Calculated properties

With RPBE//r²SCAN+rVV10, we obtain for the reaction O-ZnMe* + H2O → O-Zn(OH)* + CH4 (co-reactant's ligand exchange; following O-H* + ZnMe2 → O-ZnMe* + CH4; the grafted Zn is bonded to two O of the surface) on amorphous InGaZnO4 with 6.9 OH per nm² (1.16 nm² cell) (remark: not checked against measurements; one patch of a glass that a learned potential made) an adsorption energy before reaction (negative if bound) of -0.19 eV, a reaction energy (from the separated reactants to the separated products) of 0.52 eV, a reaction energy (from the separated reactants to the separated products, at the best site found) of -0.62 eV, a reaction energy (from the separated reactants to the adsorbed products, before desorption) of 0.56 eV and a desorption energy of the gaseous product of -0.04 eV.